ZnCdCu2F8 (Cmme, orthorhombic) by DFT (PBE) → net magnetic moment μ 0.17 μB/atom
MnFeNi (I4mm, tetragonal) by DFT (PBEsol) (remark: doubtful) → volume 10.4 Å3/atom
MnPd2Sb (P4/mmm), spins ferromagnetic by rSCAN → E_f -0.41 eV per atom
zinc-blende CdTe (F-43m, cubic), -2.4% axial strain in the [111] direction by HSE06 hybrid DFT → calculated band gap Eg 1.22 eV [measured: unstrained CdTe (β, F-43m): band gap 1.44 eV (300 K)]
Ta4WTi2C7 (Cm) by DFT (PBE) → E_f -0.65 eV per atom
Mn2Cu3 (I4/mmm, tetragonal), ε = +1% along [100], all other strain components zero by MACE-MPA-0 (machine-learned potential) → strain energy per atom 0.504 meV atom⁻¹, σ_uniaxial (tensile > 0) 1.221 GPa
Hf5S6Se4 (P-3m1), P-3m1 order with 20% unlike pairs by optB88-vdW (remark: doubtful: the gap is so narrow that the bands may be crossed or inverted) → calculated minimum direct energy gap 0.935 eV
W3MoO12 (I4mm, tetragonal) by r2SCAN meta-GGA → cell parameter a 7.511 Å, unit-cell parameter c 7.964 Å, ρ_calc 6.206 g/cm³, ⟨dNN⟩ 1.820 Å, distance from molybdenum to the closest atom in its first coordination shell 1.721 Å, longest center-to-vertex distance in the Mo coordination polyhedron 1.895 Å
GaAlAsSb (P3m1, trigonal), (0001) biaxial strain, ε = -2% by HSE06@PBE → calculated minimum direct energy gap 1.034 eV
Na4SSe (Amm2, orthorhombic) by DFT (PBE) → calculated minimum direct energy gap 1.365 eV
TiTaCN (P4/mmm) by MACE-MPA-0 (machine-learned potential) → E_f -1.09 eV per atom
W2SSe3, 2D sheet by DFT (PBEsol) → conduction-band effective mass 0.32 mₑ